DFT results

| Formula | Symmetry | Case | Method | Cell volume per atom [Å3/atom] |
|---|---|---|---|---|
| Hg3Bi2P4 | C2/m | - | r²SCAN+rVV10 | 25 |
| SrOs₂O₆ (strontium osmium oxide) | Pmma | - | r²SCAN | 13 |
| ordered W₀.₅Mo₀.₅ | Fd-3m | - | r²SCAN | 16 |
| YFe3 | R-3m | - | r²SCAN | 16 |
| ZrMoMn intermetallic | Imma | - | r²SCAN | 17 |
| ScRhB (scandium rhodium boride) | P2/m | - | r²SCAN | 13 |
| Nb₄RuBa₃LiO₁₅ | Cm | - | r²SCAN | 13 |
| LiAgF₆ (lithium silver fluoride) | R-3 | no spin | r²SCAN | 12 |
| Sc₁₆O₂₅ | P1 | no spin | r²SCAN | 12 |
| ZnY₂As₂Se | R-3m | - | r²SCAN+rVV10 | 24 |
| MgZrO3 | R3c | - | r²SCAN | 11 |
| Ga₅Cu₂O₂N | P2/m | no spin | r²SCAN | 14 |
| NiAgZnBi₂ intermetallic | P4/nmm | - | r²SCAN+rVV10 | 20 |
| CaLa₂Fe₃C₆ (calcium lanthanum iron carbide) | Amm2 | - | r²SCAN | 14 |
| MnSnVO₆ (manganese tin vanadium oxide) | Pca2₁ | - | r²SCAN+U+rVV10 | 11 |
| Lu₂ZnO₄ (lutetium zinc oxide) | P6₃/mmc | - | r²SCAN | 13 |